Calculated properties

## corundum (Al2O3), nitrogen on the oxygen site next to silicon on the aluminum site, charge -1, spin 1/2, about C1 symmetry, nucleus: Al with 5 O at 1.87 to 2.01 Å and 1 N at 1.92 Å, 3.25 Å from the atom with the most spin
r²SCAN on HSE06 geometries results
remark: this charge is never the stable one
quadrupole coupling eQVzz/h of ²⁷Al: -7.14 MHz
net spin on the atom (in its Voronoi cell): 0.005 electrons

## a-InGaO (In:Ga = 1:2), O atom (bonded to 3 Ga; 2.89 Å from the defect) at an O vacancy holding two H (charge +2; as one H on metal and a hydroxyl; the missing O was bonded to 3 Ga; nearest metals Ga at 2.0 Å, Ga at 2.1 Å, Ga at 2.3 Å, Ga at 2.8 Å and Ga at 3.1 Å)
LAK on r²SCAN geometries results
remark: such values missed their lab check; a learned potential made the glass
quadrupole coupling C_Q of ¹⁷O: 5.41 MHz

## Mg on the Hf sublattice at the 180° domain boundary on (100) in polar orthorhombic HfO2 (Pca2_1, No. 29), wall without tetragonal-mode reversal or polar-layer shift, one q = -2 defect per 51 Å² of wall, located at (0, 0, 0) in the non-polar parent cell
r²SCAN+rVV10 results
shortest bond of Mg (at its best place at the wall): 2.06 Å
Bader charge of Mg (at its best place at the wall): 1.78 e
shortest bond of Mg (in its preferred domain): 2.04 Å
Bader charge of Mg (in its preferred domain): 1.78 e

## a-GaZnO (Ga:Zn = 5:1), Ga atom (bonded to 5 O; 2.77 Å from the defect) at an O vacancy holding two H (charge +2; as one H on metal and a hydroxyl; the missing O was bonded to 3 Ga; nearest metals Ga at 1.8 Å, Ga at 1.8 Å, Ga at 2.5 Å, Ga at 3.3 Å and Ga at 3.4 Å)
HSE06 on r²SCAN geometries results
remark: such values missed their lab check; a learned potential made the glass
quadrupole coupling C_Q of ⁷¹Ga: 23.0 MHz

## C dangling bond (backed by three Si, a C adatom over a second-layer C) with added OH near the interface of SiO2 on the polar faces of 4H-SiC, 0.4 Å deep in amorphous SiO2 measured from interface 1, SiO2 on the (0001) Si face of 4H-SiC
r2SCAN results
remark: one site in one model; the site was built around H, so may be tight; a lower structure may be missing; its depth differs with its charge; not checked against measurements
passivation reaction energy (negative if exothermic) exchanging atoms with O2 molecules and H2 molecules (Fermi level at mid-gap of 4H-SiC): -2.96 eV
passivation reaction energy (negative if exothermic) from H2O, releasing 1/2 H2 (Fermi level at mid-gap of 4H-SiC): -0.48 eV

## bare Pd(111), surface Pd atom (bonded to H and 9 Pd; level with the adsorbate-free surface's top heavy atom; one of 2 alike) beside reacted SiH(NMe2)3 (split into C6H18N3Si (on Pd) and H (on Pd)), coverage 0.95 per nm²
r²SCAN+rVV10 results
remark: other products may be lower
bond length Pd-H: 1.79 Å
shortest bond length Pd-Pd: 2.70 Å
longest bond length Pd-Pd: 2.83 Å

## amorphous Si3N4 with 4.3 NH2 and 4.3 NH per nm², Ru atom (in a molecule with no bond to the surface; bonded to 10 C) of intact adsorbed Ru(EtCp)2, coverage 0.86 per nm²
r²SCAN+rVV10 results
remark: one small patch, and a learned potential made the glass; the surface is metastable, as it has a lower form
shortest bond length Ru-C: 2.17 Å
longest bond length Ru-C: 2.21 Å
height above the adsorbate-free surface's top heavy atom: 2.6 Å

## hydroxylated anatase-phase TiO2 (001), terminal OH site density 4.7 per nm², reaction O-Ti(NMe2)3* → O-TiH(NMe2)2* + MeN=CH2 (β-hydride elimination; following O-H* + Ti(NMe2)4 → O-Ti(NMe2)3* + HNMe2; the grafted Ti is bonded to one O of the surface), A = 1.28 nm² per surface cell
transition-state theory on r²SCAN+rVV10 results
remark: not checked against measurements; the products lie above the transition state; the saddle may be that of another motion; the starting surface has a lower form
log10 of the rate constant of crossing the barrier in s⁻¹ (100 °C): -14.3
log10 of the rate constant of crossing the barrier in s⁻¹ (200 °C): -8.5
log10 of the rate constant of crossing the barrier in s⁻¹ (300 °C): -4.7
log10 of the rate constant of crossing the barrier in s⁻¹ (400 °C): -2.0

## Co2Si (space group Pnma, No. 62), randomly distributed Si vacancies, defect site fraction 12.0/100 overall, 36% on Si sites, FM initial guess, static ions, mean over x, y and z
r²SCAN + Kubo-Greenwood on PBEsol geometries results
remark: may be somewhat high, as the method gives the perfect crystal a resistivity too; unreliable and perhaps mostly an artifact, as the method gives even the perfect crystal a sizable resistivity; the host has few or slow carriers, so it may be off severalfold; any ferromagnetism of this host is weak, and may not be real; the lattice partly rebuilt itself on relaxing; a cell changed shape, which a film might not allow; not fully relaxed; this functional tends to overestimate metals' moments
residual resistivity of one spin channel alone (spin parallel to the starting moments): 160 μΩ cm
residual resistivity of one spin channel alone (spin antiparallel to the starting moments): 450 μΩ cm

## O vacancy in amorphous In–Ge–O with a cation ratio In:Ge of 5:1, mean for 10 oxygen sites, each surrounded by 4 In
HSE06 results
remark: a learned potential made the glass; not checked against measurements
lowest single-hop barrier (charge +2, the vacancy moves): 0.54 eV

## pristine Al(111), Ni atom (in C3NiO3; bonded to 3 C, and to 3 Al of the surface) of the adsorbed product of the step Ni(CO)4 → Ni(CO)3* + CO*, adsorbed at a surface density of 0.91 × 10¹⁴ per cm²
r²SCAN on r²SCAN+rVV10 geometries results
remark: the product may have lower forms
Bader charge of Ni (ground state): -0.23 e
Bader charge of Ni (with the core hole, counting its charge): 0.14 e
adsorbate's gain of Bader electrons with the core hole (which overstates the charge transfer): 0.53

## bare Cu(111) surface, band of the C-C stretch of CH bonded to two C and Cu (mixed with the bend of CH bonded to two C and Cu; C-C stretch of CH bonded to two C; the higher in wavenumber of 2 such; one mode per cell) at the reacting site after the step RuCp2 → Ru(C5H5)* + C5H5*, in-plane cell area of 0.9 nm²
rev-vdW-DF2 results
remark: the product may have lower forms
mean length of the stretching bonds: 1.434 Å

## F on O's site in amorphous Ga2O3, at an O site originally bonded to Ga at 1.90 Å, Ga at 1.90 Å, Ga at 1.98 Å
HSE06 results
remark: a learned potential made the glass; not checked against measurements; one site in one model
Fermi level, counted upwards from the conduction band minimum, at which the ion takes two electrons and parts into a neutral O vacancy and a distant ion (charge +1): 0.10 eV

## diamond (C), substitutional magnesium impurity next to a substitutional tin impurity, charge -1, spin 1/2, about C1 symmetry, nucleus: C with 4 C at 1.45 to 1.55 Å, 4.37 Å from the atom with the most spin
PBEsol on HSE06 geometries results
isotropic ¹³C hyperfine coupling a: 19.6 MHz
axial ¹³C hyperfine coupling b (A∥ = a + 2b): 1.18 MHz
net spin on the atom (in its Voronoi cell): 0.015 electrons

## O3 on Rh(100)
rev-vdW-DF2 results
remark: a stray imaginary mode, so a lower structure may lie near; some starts fell apart, so it may be short-lived
zero-point energy change on adsorption: -0.01 eV
net Bader charge on the adsorbate: -0.93 e
work function change on adsorption (one adsorbate per 1.16 nm²): 0.21 eV
highest harmonic wavenumber of the adsorbate: 641 cm-1

## second transition state in the aqueous cleavage of the Ge-O bond of Ge(OH)2F-OSiH3 (a cluster model of SiGe's oxide) by OH⁻, 3 further explicit waters, etchant at 1 mol/L, associative path; at this point: H transfer
B3LYP-D4/C-PCM results
Ge-O distance (bond to the leaving group): 1.802 Å
magnitude of the imaginary frequency: 847 cm-1